* tetragonal BaTiO3 (space group P4mm), Cu on Ti's site, with the pure elements as reservoirs: r2SCAN with HSE06 band edges (remark: the perfect host is probably unstable at 0 K; not checked against measurements) defect formation energy with EF halfway between the VBM and CBM 8.72 eV, q minimizing the formation energy E_f(q) at EF = Eg/2 above the VBM -2 e
* the gas-phase dissociative electron attachment e⁻ + RhOBr2 → RhBr2⁻ + O: PBE0-D3(BJ)//ωB97X-D3(BJ) (remark: not checked against measurements) minimum energy thermochemically required for the reaction at 0 K 0.16 eV
* decomposition of surface-bound Si2H6 to surface-bound SiH3SiH2 and H on Mo(110) with 7.1 coadsorbed F atoms per nm², slab area 1.12 × 10⁻¹⁴ cm² per cell: RPBE//rev-vdW-DF2 (remark: the layer rearranges into a higher form than its reference, and a lower one may exist; an adsorbate has partly split; an adsorbed state may be short-lived; it may split as it lands; the barrier may be far too high, as the path may not begin at the reactant's lowest pose) forward barrier Ea,fwd, referenced to the adsorbed reactant 0.53 eV
* ZrO2 (space group Pca21), substitutional Cu impurity at the Zr site: DD-RSH-CAM (remark: this charge state isn't settled) nearest-neighbor Cu-O distance (charge state +5) 1.77 angstrom, Cu off-site displacement, q = +5 1.10 angstrom
* zinc-blende GaAs (space group F-43m), Sr on Ga's site, charge -1, Sr relaxed off the site, no free-carrier scattering, 1e20 defects/cm³: r2SCAN + T-matrix and Boltzmann transport (remark: this method missed its lab check on dopants that give free carriers; the defect's scattering is probably a little low; rough, as an atom is too loosely held to be harmonic) phonon thermal conductivity at 300 K with defect-induced force-constant changes but no mass difference 16.7 W/(m K)
* the aqueous reaction H2O + GeHF(GeH3)2 → H2 + GeF(OH)(GeH3)2, undissociated molecules at 1 mol/L in pure water, no explicit solvent: PBE0-D3(BJ)/SMD//B3LYP-D4 (remark: checked against only a few measurements) ΔrG(25 °C) -12.3 kJ mol⁻¹
* MeC(NMe)2* + HCOOH* → MeC(NMe)(NHMe)* + HCOO* on Rh(111), HMe-amd: N,N'-dimethylacetamidine, Me-amd: N,N'-dimethylacetamidinate: optB88-vdW//rev-vdW-DF2 (remark: not checked against measurements) surface reaction energy ΔE, each adsorbate in its own cell -0.54 eV
* α-Zr, at the r2SCAN equilibrium geometry: r2SCAN + Boltzmann transport with a constant mean free path (remark: not checked against measurements) orbital contribution to the transverse MR ratio (3-axis avg., B·λ = 100 T·nm) 0.68 %, orbital contribution to the transverse MR ratio (3-axis avg., B·λ = 1000 T·nm) 26 %, ordinary (orbital) longitudinal magnetoresistance averaged over three axes at a field–mean-free-path product of 100 T nm 0.26 %, ordinary (orbital) longitudinal magnetoresistance averaged over three axes at a field–mean-free-path product of 1000 T nm 6.2 %
* gaseous SiH2(thf), thf: tetrahydrofuran: PBE0-D3(BJ) dipole moment of the molecule, μ 5.91 D, energy of the highest occupied molecular orbital -5.23 eV, calculated frontier orbital energy gap 4.73 eV, E_ZPE 352.5 kJ mol⁻¹, standard molar entropy at 298 K 357 J/(mol K), harmonic wavenumber of the strongest infrared band 1960 cm⁻¹
* vapor-phase conversion of PtCl2(CO)2 into PtH(CH3)Cl2(CO)2 via CH4 oxidative addition: transition-state theory with Eckart tunneling on r2SCAN-D4//ωB97X-D3(BJ) (remark: the same calculation in ωB97M-V missed its lab check on rates; may be far slower at low pressure) log10 k at 100 °C (high-pressure limit, k in cm³ molecule⁻¹ s⁻¹) -42.4, log10 k at 200 °C (high-pressure limit, k in cm³ molecule⁻¹ s⁻¹) -36.0, log10 k at 300 °C (high-pressure limit, k in cm³ molecule⁻¹ s⁻¹) -31.8, log10 k at 400 °C (high-pressure limit, k in cm³ molecule⁻¹ s⁻¹) -28.9
* atomic fluorine adsorbed on Si-terminated NiSi2(111): detailed balance with unit sticking on optB88-vdW//rev-vdW-DF2 (remark: the same calculation in rev-vdW-DF2 missed its lab check on binding energies) base-10 logarithm of the desorption rate constant in s⁻¹ at 200 °C -42.5, base-10 logarithm of the desorption rate constant in s⁻¹ at 300 °C -32.5, base-10 logarithm of the desorption rate constant in s⁻¹ at 400 °C -25.6
* F in-diffusion at Si-terminated C54 TiSi2(111), axes a < b < c, the most weakly bound atom of an adsorbed layer of 10.3 F atoms/nm² (7 per cell), with the others left on the surface, from its most stable site on the surface to that up to 2.15 Å deep: r2SCAN+rVV10 + harmonic transition-state theory on rescaled rev-vdW-DF2 geometries and vibrations (remark: not checked against measurements; the clean surface is partly reconstructed; the layer reconstructs the surface, and other reconstructions may be lower; a whole plane shifted sideways, so it may depend on the slab's size; the saddle leads to a state with a displaced host atom) log₁₀(k/s⁻¹) at 200 °C -34.7, log₁₀(k/s⁻¹) at 300 °C -26.3, log₁₀(k/s⁻¹) at 400 °C -20.5
* amorphous SiO2 with one OH group to six Si (modelled as Si36O75H6), one H2O molecule, at one cell's bottleneck, in a ring of 7 Si and 7 O atoms, centred 2.04 Å from the nearest atom of the undisturbed glass, closest contact H to O 1.97 Å: PBE0-D3(BJ) on r2SCAN+rVV10 geometries (remark: not checked against measurements; the glass is a bond-switching model) energy barrier for permeation from the gas phase to the highest saddle point on the most favourable path through the glass 0.20 eV, migration energy Em (deepest site to the peak of the lowest-barrier path across the glass) 0.89 eV
* Nb (space group Im-3m), γ-line for a rigid shift of 1/2[11-1] on the (112) plane: r²SCAN magnitude of the slip vector 2.861 angstrom
* Zr(NMe2)4 adsorbed on β-Si3N4(0001) with 6.0 F and 6.0 NH per nm², coverage 0.67 per nm², reacted: split into ZrC6H18N3F (with F from the surface, unbound) and C2H6N (on Si), 1 Zr-N bond opened: rev-vdW-DF2//r2SCAN+rVV10 (remark: not checked against measurements; other products may be lower) reactive adsorption energy from the gas (negative if exothermic) -1.25 eV
* bare Ru(0001) surface relative to amorphous Ta2O5 with 4.7 OH nm⁻², initial uptake of bis(ethylcyclopentadienyl)ruthenium after the inhibitor trimethoxy(propyl)silane (100 Pa; a full layer wherever it stays), gas-phase precursor at a pressure of 10 Pa: transition-state theory on r2SCAN+rVV10 (no better than guessing on published processes) (remark: this method missed its lab check on sticking probabilities; first steps on ideal surfaces, not a film's selectivity; one patch of a glass that a learned potential made; the slab has a lower form; this approach missed its lab check on selectivity; uptake on Ru(0001) is rough; uptake on Ta2O5 is rough) log10 of the Ru(0001)/Ta2O5 uptake rate ratio at 150 °C 4.1, log10 of the Ru(0001)/Ta2O5 uptake rate ratio at 250 °C 2.2
* fluorine interstitial (F_i) in amorphous Ga2O3, fluoride site in the -1 state, F bound to 2 Ga (1.94, 2.13 Å), EF at the CB edge, ref. ½F2: HSE06 (remark: a learned potential made the glass; not checked against measurements; one site in one model) formation energy of the defect in the -1 charge state -3.54 eV
* the 180° domain wall on (21-30) in wurtzite ZnO, an IDB* with a kink every 2½ cells, whose step moves those kinks, at -1% biaxial strain across the polar axis: r2SCAN+rVV10 (remark: not checked against measurements) domain wall formation energy (DWE) 224 mJ/m², domain-wall migration barrier per unit area 102.2 mJ/m², threshold field for barrier-free displacement of the whole domain wall at 0 K 19 MV/cm, difference in polarization between the domains on either side of the wall 179.4 μC cm⁻²
* a-In–Ga–Zn–O with cation ratio In:Ga:Zn = 2:1:2, O atom (bonded to 3 In; 2.73 Å from the defect) at interstitial H (charge +1; as a hydroxyl; nearest metals Ga at 2.3 Å, Ga at 2.3 Å, Zn at 2.7 Å, In at 2.8 Å and Zn at 3.0 Å): LAK on r2SCAN geometries (remark: such values missed their lab check; a learned potential made the glass) nuclear quadrupole coupling constant C_Q of ¹⁷O 5.31 MHz
* LiPdIn2 (space group Fm-3m), r2SCAN structure: HSE06 + Boltzmann transport with a constant relaxation time (remark: the same calculation in r2SCAN missed its lab check on Hall coefficients for a constant mean free path) low-field ordinary Hall constant at 295 K (positive if hole-like) 1.82 ×10⁻¹⁰ m³/C
* a-Al2O3 with OH coverage of 7.2 nm⁻², C atom (bonded to 2 N, and to Al of the surface) of intact adsorbed 1,3-dimethylimidazol-2-ylidene, adsorbate coverage of 0.90 per nm²: r2SCAN ΔSCF on r2SCAN+rVV10 geometries (remark: one small patch, and a learned potential made the glass; the surface is metastable, as it has a lower form) C 1s binding energy (referenced to the vacuum level of the adsorbate-free surface, calibrated to one measured line) 291.32 eV
* Pd_S point defect in suspended monolayer 1T-SnS2: rev-vdW-DF2 (remark: not checked against measurements) formation energy when neutral (from fcc Pd and α-S) 1.61 eV
* amorphous SiO2 with 4.1×10¹⁴ OH/cm², benzenethiol adsorbed, 1.45 nm² of surface per supercell: rev-vdW-DF2//r2SCAN+rVV10 (remark: not checked against measurements; one patch of a glass that a learned potential made; the slab has a lower form) E_ads of the molecule (negative = bound) -0.90 eV
* Gd+Ta co-substituted HfO2 with the tetragonal P42/nmc structure (cation-site fractions: 12.5% Gd, 12.5% Ta), fully relaxed Hf24Gd4Ta4O64 supercell, one special quasi-random structure: PBEsol (remark: not checked against measurements; 4f levels left out) calculated E_gap (counting any defect levels) 3.8 eV
* bond-breaking step that turns adsorbed AlF2 into adsorbed AlF plus fluorine adatom on Al/Ir-terminated IrAl(110): RPBE//rev-vdW-DF2 forward barrier Ea,fwd, referenced to the adsorbed reactant 0.93 eV
* Mo2C (space group Pbcn), Co in solid solution, Δμi ≤ 0 and vacancy E_f ≥ 0 as the only bounds on the rich limits, no limits from other compounds: RPBE on r2SCAN geometries (remark: not checked against measurements; this route is in doubt) equilibrium Ea for interstitial diffusion from the ground-state site, Mo-rich 3.32 eV, equilibrium Ea for interstitial diffusion from the ground-state site, C-rich 3.59 eV
* CsTe2O6 (space group Fd-3m), r2SCAN structure: LAK + Boltzmann transport with a constant relaxation time (remark: the same calculation in r2SCAN missed its lab check on Hall coefficients for a constant mean free path; its Fermi surface is small, so slight doping could change this greatly; the mean Hall coefficient's sign depends on the scattering that is assumed) low-field ordinary Hall constant at 295 K (positive if hole-like) -13.3 ×10⁻¹⁰ m³/C
* the aqueous cleavage of the Sc-N bond of Sc(OH)2(H2O)-NHSc(OH)2(H2O) (a cluster model of ScN) by H2O2 (keeping its O-O bond), 3 further explicit waters, etchant at 1 mol/L, a path on which the metal first binds the new group: ωB97M-V/SMD//B3LYP-D4 (remark: this method missed its lab check; the change with temperature is unreliable; the metal has fewer neighbors than in many solids, so may react far more easily than its film; the metal may hold too few waters; ωB97M-V's barriers on metals are below measured ones; forms with a further bridge, which can be much lower, were left out) Gibbs free energy barrier at 80 °C (largest rise from the reactants or any preceding minimum) 60.1 kJ mol⁻¹, log10 of the pseudo-first-order Eyring rate constant per bond in s⁻¹ at 80 °C and 1 mol/L etchant 4.0
* NbNiP (space group Pnma), DFT-r2SCAN optimised structure, b0 < a0 < c0: LAK specific Sharvin conductance, (001) plane 0.189 ×10¹⁵ S/m², specific Sharvin conductance, (100) plane 0.170 ×10¹⁵ S/m², specific Sharvin conductance, (010) plane 0.173 ×10¹⁵ S/m², specific Sharvin conductance, (110) plane 0.176 ×10¹⁵ S/m², specific Sharvin conductance, (101) plane 0.187 ×10¹⁵ S/m², specific Sharvin conductance, (011) plane 0.178 ×10¹⁵ S/m²
* amorphous In-Ga oxide (In:Ga = 2:1), O atom (bonded to 3 In and 1 Ga at 1.82 to 2.39 Å), defect-free, quenched sample 2: LAK on r2SCAN geometries (remark: such values missed their lab check; a learned potential made the glass) nuclear quadrupole coupling constant C_Q of ¹⁷O -2.17 MHz
* amorphous Ga-Zn oxide (Ga:Zn = 1:2), O atom (bonded to 1 Ga and 3 Zn; to 2 Ga and 1 Zn without the defect; 2.66 Å from the defect) at an O vacancy (charge +2; the missing O was bonded to 2 Ga and 2 Zn; nearest metals Zn at 1.6 Å, Zn at 2.1 Å, Ga at 2.4 Å, Ga at 2.9 Å and Zn at 3.1 Å): HSE06 on r2SCAN geometries (remark: such values missed their lab check; a learned potential made the glass; includes a lasting rearrangement of the glass) nuclear quadrupole coupling constant C_Q of ¹⁷O 2.64 MHz
* the reaction Ti(NH)Br2* → Ti(NH)Br* + Br* on N/Ti-terminated TiN(100): r2SCAN+rVV10//rev-vdW-DF2 (remark: this method puts whole depositions too far uphill) surface reaction energy ΔE, each adsorbate in its own cell 0.78 eV